Simulation summary

KGaSe2 in I-42d, +2.4% biaxial strain in the (001) plane, other dimensions held | PBEsol | energy relative to the unstrained cell: 7.359 meV/atom | mean in-plane stress, positive in tension: 1.796 GPa
spinel zinc indate in Fd-3m, +2.4% uniaxial strain along [001] | WC | volume: 13.0 Å³ per atom
BeCd2S2Se in P3m1 | PET-OMat-S (machine-learned potential) (remark: without LO-TO splitting) | highest zone-center phonon: 574 cm⁻¹
WMoTe4 in P2_1/m | optB88-vdW (remark: doubtful: the average over energy may be far from the value at the Fermi level itself, and can even change the other way) | density of states within about 0.4 eV of the Fermi level: 0.331 states/eV per atom
SnGe2N4 in R3m, +0.8% biaxial strain in the (0001) plane | PBE | strain normal to the (0001) plane: -0.312 %
GeS (germanium monosulfide), 2D slab, on the lattice of GeSe | WC | electron effective mass: 0.28 electron masses
Si4GeCSn2 in Cm | LDA | volume: 20.0 Å³ per atom
Al3PAs2 in Imm2, on the lattice of Ga3PAs2 | HSE06 | theoretical smallest direct gap: 2.257 eV